crystal & system & theory & remark & NQCC C_Q for ¹⁷O [MHz] \\
\hline
amorphous InGaZnO$_4$ with a low mass density of 5.24 g cm⁻³ & O atom (bonded to 2 In and 1 Ga; 3.82 Å from the defect) at an O vacancy holding one H (charge -1; as H on metal; the missing O was bonded to 2 In and 2 Zn; nearest metals In at 1.5 Å, In at 2.1 Å, Zn at 2.5 Å, Zn at 2.6 Å and Ga at 3.9 Å) & LAK on r2SCAN geometries & such values missed their lab check; a learned potential made the glass; metals trap two of the electrons, and in HSE06 such forms are almost never as stable as charge +1 & 4.24 \\